[ωB97M-V/SMD//B3LYP-D4 with no outer waters] aqueous equilibrium [CdCl3(H2O)3]⁻ + Cl⁻ ⇌ [CdCl4]²⁻ + 3 H2O (remark: this method missed its lab check; the method's mean absolute error on like measurements is 8.1 log units): base-10 logarithm of the binding constant K at 25 °C = 9.9, ΔrG⦵(25 °C) = -56.8 kJ mol⁻¹
[LAK on r²SCAN geometries] glassy InGaZnO4, O atom (bonded to 1 Ga and 3 Zn at 1.86 to 2.03 Å), defect-free, quenched sample 7 (remark: such values missed their lab check; a learned potential made the glass): ¹⁷O quadrupole coupling C_Q (eQV_zz/h) = -2.67 MHz
[harmonic transition-state theory on RPBE//rev-vdW-DF2] elementary step Al(CH3CH(CH2)CH3)3* + TiI4* → Al(CH3CH(CH2)CH3)3I* + TiI3* over Al3Ti(110) with Al termination: log10 k_fwd (s⁻¹ per site, unit coverages) at 200 °C = 12.2, log10 k_fwd (s⁻¹ per site, unit coverages) at 300 °C = 12.3, log10 k_fwd (s⁻¹ per site, unit coverages) at 400 °C = 12.4, log₁₀(k_−1/s⁻¹), reverse step, per site with θ = 1 for each reacting adsorbate, T = 300 °C = 7.4
[ωB97M-V without VV10//ωB97X-D3(BJ)] gaseous MoOBr, name: bromooxomolybdenum (remark: not checked against measurements): orientationally averaged static electronic polarizability = 10.4 Å^3
[LAK on r²SCAN geometries] amorphous In-Ga oxide (In:Ga = 1:5), Ga atom (neighbours O at 1.88, 1.89, 1.93 and 1.94 Å; H at 1.96 Å; nearest metal Ga at 2.93 Å; 1.96 Å from the defect) at an O vacancy holding two H (charge +1; as H2; the missing O was bonded to 3 Ga; nearest metals Ga at 2.2 Å, Ga at 2.2 Å, Ga at 2.5 Å, In at 3.5 Å and Ga at 3.7 Å) (remark: a learned potential made the glass; it may ionize in a larger cell; this form is never the stable one in HSE06): s-orbital spin population in the atom's PAW sphere = 0.047 electrons, p spin population ρp inside the atom's PAW sphere = 0.046 electrons, spin-up minus spin-down d occupation in the atom's PAW sphere = 0.015 electrons
[PBE0-D3(BJ)] the gas-phase reaction [Zn(NEtMe)2]2 → 2 Zn(NEtMe)2 (remark: not checked against measurements): ΔH_diss(298 K) = 160.7 kJ mol⁻¹, reaction entropy at a temperature of 298 K and a pressure of 1 bar = 229 J/(mol K)
[RPBE//rev-vdW-DF2] Ta(NH)I2* → Ta(HI)NI* on the N-terminated ε-TaN(10-11) surface (remark: this method puts whole depositions too far uphill): energy of reaction with all species adsorbed separately = 1.94 eV
[HSE06 ΔSCF on r²SCAN geometries] a-InGaZnO (In:Ga:Zn = 1:1:2), Zn atom (neighbours O at 1.93, 1.98, 2.00 and 2.02 Å; nearest metal In at 2.99 Å; 2.81 Å from the defect) at interstitial H (charge +1; as a hydroxyl; nearest metals Zn at 2.6 Å, In at 2.6 Å, In at 2.8 Å, Zn at 2.8 Å and Ga at 3.0 Å) (remark: not checked against measurements; a learned potential made the glass; without the cell's charged background, about 0.2 eV higher per unit of positive charge): Zn 2p core-level binding energy shift relative to the Zn average in the defect-free film = 0.14 eV
[r²SCAN+rVV10] boron substituting for aluminum at the 180-degree domain wall on (10-10) in wurtzite AlN, the zigzag inversion boundary IDB*, at +4% biaxial strain across the polar axis, charge 0, one defect per 94 Å² of wall: distance from B to its nearest bonded neighbor at the lowest-energy domain-wall site = 1.60 Å, AIM charge of B (Bader partitioning) at its optimal site at the domain wall = 2.14 e, shortest bond length of B in the energetically favored domain = 1.60 Å, q_Bader(B) in the preferred domain = 2.12 e
[DD-PBE0 on HSE06 geometries] AlN, nitrogen vacancy, charge -2, spin 1/2, about Cs symmetry, nucleus: Al with 4 N at 1.87 to 1.91 Å, 3.35 Å from the atom with the most spin, mean of 2 alike: ²⁷Al quadrupolar coupling constant = -3.54 MHz, spin density integrated over the atom's Voronoi cell = 0.005 electrons
[transition-state theory on HSE06-D3(BJ)//r²SCAN+rVV10] amorphous SiO2 with 4.1 OH/nm², reaction O-H* + HfCl4 → O-HfCl3* + HCl at a full inhibitor layer of HCOOH (bound by HCOOH + OH* → CHO2* + H2O; 4.1 per nm²), less one molecule per cell,, 1.45 nm² cell, gas at 10 Pa (remark: not checked against measurements; one patch of a glass that a learned potential made; the slab has a lower form; with estimated vibrations): Arrhenius activation energy of the reaction from the adsorbed state at 250 °C = 0.69 eV, base-10 logarithm of the unimolecular rate constant from the adsorbed state in s⁻¹ at 250 °C = 6.5, lg(k_rev/s⁻¹), T = 250 °C = 9.9, Arrhenius-form activation energy for release of the gaseous product from the surface at 250 °C = 0.30 eV, log10 of the desorption rate constant of the gaseous product in s⁻¹ at 250 °C = 12.7, log10 of the reaction probability at 250 °C = -1.0
[ωB97M-V/SMD//B3LYP-D4] solution-phase Si-Si bond oxidation of SiH(SiH3)2-SiH3 (Si cluster model, oxidizer: H2SO5, solvent: water), 3 further explicit waters, etchant at 1 mol/L, its parts already together, one-step oxidation (remark: this method missed its lab check; probably too high, as this functional overestimates saddles with a long O-O bond): gas-phase electronic contribution to the activation free energy at 25 °C = 109.8 kJ mol⁻¹, continuum solvation component of the Gibbs free energy barrier at 25 °C = -24.1 kJ mol⁻¹, ZPE correction to the activation free energy at 25 °C = 0.2 kJ mol⁻¹, thermal enthalpy contribution to ΔG‡ at 25 °C = 2.8 kJ mol⁻¹, entropic component of the activation free energy (−TΔS, 25 °C) = 47.4 kJ mol⁻¹